Calculated properties

(112̄0) LiN₂ surface (space group P6₃/mmc) | r2SCAN+rVV10 | work function φ: 2.72 eV